{"compound": "Bi2 Fe1 O6 Sc1", "space_group": "R3", "system": "+2.4% uniaxial strain along [0001]", "method": "RPBE", "magnetic moment per atom [μB/atom]": 0.5}
{"compound": "calcite-type AlBO3", "method": "DFT (PBEsol)", "c33 [GPa]": 328.5, "c44 [GPa]": 113.6, "VRH Poisson's ratio": 0.229, "speed of sound (longitudinal, polycrystalline) [km s⁻¹]": 10.66, "shear sound speed (polycrystalline) [km s⁻¹]": 6.319, "Debye temperature from elastic constants [K]": 1044}